First-principles data

formula; space group; case; method; result
Mo2S3Te; P3m1; -0.75% [0001] uniaxial strain; PBE+D3(BJ); average volume per atom 19 A^3/atom
TaVO5; C2/m; -1% (001) biaxial strain; PBE; "cell parameter a 8.069 Å; cell length b 6.472 Å; cell length c 8.833 Å; density 4.537 g cm⁻³; mean nearest-neighbour distance 1.775 Å; minimum first-shell coordination distance d_min of Ta 1.821 Å"